First-principles data

According to DFT (r2SCAN), a substitutional chlorine impurity at the phosphorus site (Cl_P) (site 3 of 8) in Mo2NbP4Ta in P3m1, #156 (4.17% Cl-doped) has a DOS within ~0.4 eV of EF of 0.445 states/eV per atom. According to rev-vdW-DF2, Ru substituting for Ir in CaZrIr4Si4 in P4/mmm (1 in 12) has a DOS within ~0.4 eV of EF of 0.326 states/eV per atom. According to vdW-DF3-opt1, a neutral C interstitial in CaMgCu in P4/nmm (48-atom cell) has a DOS within ~0.4 eV of EF of 0.589 states/eV per atom. According to hybrid DFT (HSE06), a substitutional gold impurity at the cobalt site (Au_Co) in Al5Co2Hf in I4/mmm, #139 (1 out of 8) has a DOS within ~0.4 eV of EF of 0.257 states/eV per atom. According to DFT (r2SCAN), a substitutional iridium impurity at the ruthenium site (Ir_Ru) (next to 4 Co, 4 Nb and 4 Ru) in Co3NbRu3Ta in P-4m2, #115 (8.33% Ir-doped) has a DOS within ~0.4 eV of EF of 1.004 states/eV per atom. According to r2SCAN+rVV10, neutral boron in an interstitial position (B_i) in Mg4Zn3 in R-3, #148 (28 atoms per supercell) has a DOS within ~0.4 eV of EF of 0.296 states/eV per atom. According to hybrid DFT (HSE06), Fe3Mn2Ni3 in P4mm, #99 has a DOS within ~0.4 eV of EF of 0.312 states/eV per atom, a spin polarisation near the Fermi level of -37.04 % and a maximum site-projected spin moment of 3.904 Bohr magnetons. According to DFT (r2SCAN), a substitutional rhodium impurity at the vanadium site (Rh_V) in CsCl-type RuV (1 out of 16) has a DOS within ~0.4 eV of EF of 1.136 states/eV per atom. According to DFT (PBEsol), In4IrSr in Pmma, #51 has a DOS within ~0.4 eV of EF of 0.292 states/eV per atom. At the DFT (PBEsol) level, a substitutional molybdenum impurity at the tungsten site (Mo_W) (next to 4 Ta and 4 W) in Ta2W5 in R-3m, #166 (1 out of 20) shows a DOS within ~0.4 eV of EF of 0.415 states/eV per atom. According to vdW-DF-cx, PdS6Ta2 in C2/m, #12 has a DOS within ~0.4 eV of EF of 0.131 states/eV per atom. According to TPSS, a substitutional gold impurity at the ruthenium site (Au_Ru) (site 5 of 11) in Rh3Ru11 in P3m1, #156 (3.03% Au-doped) has a DOS within ~0.4 eV of EF of 0.967 states/eV per atom.